## ceria (ceric oxide) (Fm3̄m, #225), (111) face, slab thickness = 15.6 Å
r2SCAN+SOC results
conduction band minimum below the vacuum level: 4.5 eV
experimental value: CeO2 (Fm-3m): electron affinity = 4 eV (from conduction band minimum versus vacuum)

## ordered Si₀.₇₅Ge₀.₂₅S₂ (I4̄2m, #121)
HSE06+D3(BJ) results
calculated energy gap: 2.4 eV

## ordered Sc₀.₄In₀.₄Ga₀.₂N (Immm, #71), neutral Ga_Sc defect, 30-site supercell, all Δμ = 0 relative to the elemental phases
SevenNet-0 (machine-learned potential) results
defect formation enthalpy ΔHf: 4.0 eV

## Al₂Ga₅P₇ (Cm, #8)
HSE06 hybrid DFT results
calculated widest gap in the density of states around EF: 2.270 eV
calculated occupied-unoccupied gap: 2.270 eV

## RbSTl (110) (C2/m, #12), slab thickness = 16.8 Å
DFT (PBEsol) results
calculated energy gap: 1.4 eV

## O₈Sn₇Zn (Amm2, #38), Al_Sn defect (site 2 of 5), substitution level 1/14
rVV10 results
substitutional energy: -1.4 eV

## ordered In₀.₆Al₀.₄P (Cm, #8), neutral Al_In defect (site 2 of 3), 30 atoms per supercell
r2SCAN meta-GGA results
mean radial shift ⟨Δr⟩ of the defect's first neighbours (negative if inward): -0.146 Å
maximum host-atom displacement: 0.151 Å

## AlBTa (Cmcm, #63)
r2SCAN meta-GGA results
V/N: 12 Å³/atom